Re on W's site in free-standing monolayer WSe2 (2H) under 2% biaxial tension was studied in r2SCAN+rVV10+SOC (remark: such values missed their lab check), where its (0/+) charge transition level above the VBM equals 0.63 eV, its (0/+) charge transition level below the CBM equals 0.53 eV, its (+1/0) transition level referenced to vacuum equals -4.54 eV, its (-/0) charge transition level above the VBM equals 1.42 eV, its (-/0) charge transition level below the CBM equals -0.25 eV and its (0/-1) transition level referenced to vacuum equals -3.75 eV.
Within DD-r2SCAN, a vacancy on the O sublattice (V<sub>O</sub>) in hexagonal La<sub>2</sub>O<sub>3</sub> (on O bonded to 6 La at 2.73 Å on average, magnetization 0 μB per cell at charge 0 and 1 μB per cell at charge -1) (remark: one charge is never the lowest (negative U); the host itself traps this carrier about as well) is found to have a (-/0) charge transition level above the VBM of 5.57 eV and a (-/0) charge transition level below the CBM of 0.46 eV.
Within dielectric-dependent range-separated hybrid r2SCAN, Se on S's site in free-standing monolayer 1T-PtS2 (remark: a charge is only barely stable; such values missed their lab check) is found to have a (0/+) charge transition level above the VBM of 0.03 eV, a (0/+) charge transition level below the CBM of 3.13 eV and a (+1/0) transition level referenced to vacuum of -7.24 eV.
W on a lattice site (W<sub>C</sub>) in cubic C (space group Fd-3m) was studied in DD-RSH-CAM (remark: spin-orbit coupling matters here, and is left out; less sure for a partly filled d or f shell), where its (+/2+) charge transition level above the VBM equals 0.57 eV, its (+/2+) charge transition level below the CBM equals 4.98 eV, its (0/+) charge transition level above the VBM equals 1.34 eV and its (0/+) charge transition level below the CBM equals 4.22 eV.
Within DFT-r2SCAN, N on O's site in amorphous In-Ga-Zn oxide (In:Ga:Zn = 2:3:1) (at an O site originally bonded to Ga at 1.85 Å, Ga at 2.02 Å, In at 2.09 Å) (remark: a learned potential made the glass; not checked against measurements, and a related check on crystals missed; one site in one model; includes a lasting rearrangement of the glass) is found to have a (-/+) charge transition level above the VBM of 1.19 eV.
Within r2SCAN+rVV10 on r2SCAN geometries, an extra Al atom in hydrogenated amorphous silicon carbide (SiC:H) with 42% H (mean over cells' lowest sites) (remark: not checked against measurements; the glass is a bond-switching model; a charge between them is left out, as it didn't stay on the guest; inside a band) is found to have a (+/3+) charge transition level above the VBM of -0.40 eV.
A Re-on-In substitution (Re<sub>In</sub>) in zincblende InP (space group F-43m) was studied in DD-RSH-CAM (remark: spin-orbit coupling matters here, and is left out; less sure for a partly filled d or f shell; a charge may not be stable), where its (+/2+) charge transition level above the VBM equals 0.22 eV and its (+/2+) charge transition level below the CBM equals 1.23 eV.
1T-ZrS<sub>2</sub> (monolayer, free-standing), defect: V_Zr was studied in DFT-HSE06 (remark: such values missed their lab check), where its (0/2+) charge transition level above the VBM equals 0.47 eV, its (0/2+) charge transition level below the CBM equals 1.58 eV, its (+2/0) transition level referenced to vacuum equals -6.64 eV, its (2-/0) charge transition level above the VBM equals 1.64 eV, its (2-/0) charge transition level below the CBM equals 0.42 eV and its (0/-2) transition level referenced to vacuum equals -5.47 eV.
O-doped puckered SnS monolayer, O on the S sublattice, free-standing was studied in r2SCAN+rVV10+SOC (remark: an unsure charge correction; such values missed their lab check), where its (0/2+) charge transition level above the VBM equals -0.29 eV, its (0/2+) charge transition level below the CBM equals 2.07 eV and its (+2/0) transition level referenced to vacuum equals -5.25 eV.
Ru on C's site in 4H-SiC (space group P63mc) (on the 2a site with 4 Si neighbours at a mean 1.89 Å) was studied in DFT-HSE06 (remark: less sure for a partly filled d or f shell; the host's gap may be too narrow), where its (+/2+) charge transition level above the VBM equals 0.55 eV, its (+/2+) charge transition level below the CBM equals 2.59 eV, its (0/+) charge transition level above the VBM equals 0.95 eV and its (0/+) charge transition level below the CBM equals 2.19 eV.
An Au–In defect pair (Au<sub>Si</sub>–In<sub>Si</sub>) in diamond cubic Si (space group Fd-3m) (spin-polarized, total moment 1 μB at charge state -1 and 0 μB at charge state -2) was studied in DFT-r2SCAN (remark: one charge would lose its carrier to a band; this method missed its lab check), where its (2-/-) charge transition level above the VBM equals 0.90 eV and its (2-/-) charge transition level below the CBM equals -0.12 eV.
Within dielectric-dependent range-separated hybrid r2SCAN, Ti_W with an adjacent S vacancy in freestanding single-layer 2H-WS<sub>2</sub> (remark: such values missed their lab check) is found to have a (-/0) charge transition level above the VBM of 1.16 eV, a (-/0) charge transition level below the CBM of 1.77 eV, a (0/-1) transition level referenced to vacuum of -5.27 eV, a (2-/-) charge transition level above the VBM of 2.25 eV, a (2-/-) charge transition level below the CBM of 0.68 eV and a (-1/-2) transition level referenced to vacuum of -4.18 eV.
Within r2SCAN with HSE06 band edges + a polaron self-interaction correction, an Er-on-Zr substitution (Er<sub>Zr</sub>) in tetragonal ZrSiO<sub>4</sub> (space group I4<sub>1</sub>/amd) (remark: the host's gap may be too narrow; this method missed its lab check; 4f levels left out) is found to have a (-/0) charge transition level above the VBM of 0.82 eV and a (-/0) charge transition level below the CBM of 5.62 eV.
Au on Te's site in free-standing monolayer 2H-MoTe2 was studied in rev-vdW-DF2 (remark: such values missed their lab check), where its (0/+) charge transition level above the VBM equals 0.33 eV, its (0/+) charge transition level below the CBM equals 0.78 eV, its (+1/0) transition level referenced to vacuum equals -4.75 eV, its (-/0) charge transition level above the VBM equals 0.99 eV, its (-/0) charge transition level below the CBM equals 0.12 eV and its (0/-1) transition level referenced to vacuum equals -4.09 eV.
A Cd-on-Al substitution (Cd<sub>Al</sub>) in corundum (Al<sub>2</sub>O<sub>3</sub>) (minimum-energy configuration at every charge state) was studied in DFT-r2SCAN (remark: not checked against measurements), where its (-/0) charge transition level above the VBM equals 0.94 eV, its ∂(ε(0/-1) − E<sub>VBM</sub>)/∂P equals 7 meV/GPa and its shift per unit pressure of the (0/-1) trap depth measured from the conduction band edge, E<sub>C</sub> − E<sub>T</sub> equals 42 meV/GPa.
free-standing SnO monolayer with Sn at the O site was studied in DFT-HSE06 (remark: such values missed their lab check), where its (2-/-) charge transition level above the VBM equals 2.91 eV, its (2-/-) charge transition level below the CBM equals 1.08 eV and its (-1/-2) transition level referenced to vacuum equals -3.19 eV.